{"compound": "ordered Mg₀.₂Cd₀.₈Se₀.₄Te₀.₆", "space_group": "#8", "method": "r²SCAN", "E_form [eV atom⁻¹]": -0.74}
{"compound": "MnB2GeO6", "space_group": "R-3", "system": "Si substituting for B, 1 in 8", "method": "HSE06", "remark": "doubtful", "computed widest DOS gap near the Fermi level E_F [eV]": 1.942}
{"compound": "H1 Mn1 Ni1 O3", "space_group": "#36", "system": "substitutional Ag impurity at the Mn site (Ag_Mn), 1 in 4", "method": "r²SCAN", "total spin moment per cell [μB]": 4, "largest atomic spin magnetic moment [μB]": 3.362}
{"compound": "SnGe3", "space_group": "R3m", "system": "(11-20) surface, 8.3 Å film, hydrogen-capped", "method": "optB86b-vdW", "E_vac − E_VBM [eV]": 4.54}
{"compound": "PtMn", "space_group": "P4/mmm", "system": "Ta substituting for Mn, 1 in 16", "method": "r²SCAN", "remark": "doubtful: the run may have ended in a false, metastable or unconverged electronic or spin state", "electronic DOS in a window of about ±0.4 eV centered on the Fermi energy [states/eV per atom]": 0.347}
{"compound": "CdSiP2", "space_group": "I-42d", "measured": "Debye temperature = 282 K (chalcopyrite)", "method": "PET-OMAD-S (machine-learned potential)", "single-crystal elastic constant C44 [GPa]": 49.70, "Poisson's ratio (Voigt–Reuss–Hill average)": 0.299, "longitudinal sound speed in the polycrystalline material [km s⁻¹]": 5.728, "speed of sound (shear waves, polycrystal) [km s⁻¹]": 3.069, "θ_D from elastic constants [K]": 370.4}
{"compound": "ordered Cd₀.₂Zn₀.₈S", "space_group": "#44", "system": "(100) surface plane, 7.7 Å film", "method": "HISS", "E_vac − E_CBM [eV]": 3.30}
{"compound": "AuIn2", "space_group": "Fm-3m", "system": "(311) surface, 11.8 Å film", "method": "LDA", "electronic DOS in a window of about ±0.2 eV centered on the Fermi energy [states/eV per atom]": 0.467}